HISS predicts that complex of one oxygen vacancy and 2 fluorine atoms near the a-SiO$_2$/a-InGaZnO$_4$ interface (depth in a-InGaZnO$_4$ = 1.3 Å, relative to interface 1) (remark: one site in one model; a lower structure may be missing; not checked against measurements) has a passivation reaction energy (negative if exothermic) exchanging atoms with F2 molecules (Fermi level at mid-gap of amorphous InGaZnO4) of -5.12 eV and a passivation reaction energy (negative if exothermic) from 2 HF, releasing H2 (Fermi level at mid-gap of amorphous InGaZnO4) of 0.96 eV. DFT-HSE06 predicts that N on O's site with added F near the interface of amorphous Al2O3 on amorphous InGaZnO4 (2.5 Å into the amorphous InGaZnO4 from interface 1) (remark: one site in one model; includes a wider rearrangement of the stack; its depth differs with its charge; not checked against measurements) has a passivation reaction energy (negative if exothermic) exchanging atoms with F2 molecules (Fermi level at mid-gap of amorphous InGaZnO4) of -2.00 eV and a passivation reaction energy (negative if exothermic) from HF, releasing 1/2 H2 (Fermi level at mid-gap of amorphous InGaZnO4) of 0.91 eV.